First-principles data

At the HSE06 level, S substituting for O in BaH4O2Br2 [C2/c] (1 in 16) shows a lattice parameter along the a axis of 10.58 Å, a cell length b of 7.252 Å, a lattice constant c of 8.533 Å, a ⟨dNN⟩ (dopant site, 2-fold coordination) of 1.354 Å and a ΔV/V (per-atom volumes) of 2.116 %.